formula	symmetry	functional	result
scandium arsenate	Cmcm	DFT (r2SCAN)	bulk modulus divided by modulus of rigidity 1.66; longitudinal sound velocity 6.27 km/s; speed of sound (transverse waves) 3.62 km/s; average elastic wave velocity v_m 4.02 km/s; Debye characteristic temperature 513 K; minimum lattice thermal conductivity κ_min 1.4 W m-1 K-1
BaLa2Cr2O7	I4/mmm	DFT (r2SCAN)	average on-site plus induced spin moment μ_s per Cr 2.92 Bohr magnetons